First-principles data

Formula, Space group, Functional, ΔH_f [eV/atom]
KAgClF, "P6_3mc, no. 186", r²SCAN+rVV10, -1.75
Cs3Bi2F9, "P321, no. 150", r2SCAN meta-GGA, -2.76